{"formula": "orthorhombic Mn₃Sn₂", "sg": "Pnma, No. 62", "case": "(001) in-plane biaxial strain of -1.5%", "xc": "HSE06 hybrid DFT", "remark": "doubtful", "cell volume per atom [Å3/atom]": 20}